DFT results

## the aqueous conversion of [Fe(C2H3O3)(H2O)4]²⁺ (octahedral, sextet, ligand bound by 1 alcohol O and 1 carboxyl O, protonated at carboxyl O) to [Fe(C2H3O3)(H2O)5]²⁺ (octahedral, sextet, ligand bound by 1 alcohol O, protonated at carboxyl O), balanced by liquid water; ligand, in any protonation state: glycolate
PBE0-D3(BJ)/SMD//B3LYP-D4 with no outer waters results
remark: not checked against measurements
ΔG°(25 °C): 10.1 kJ/mol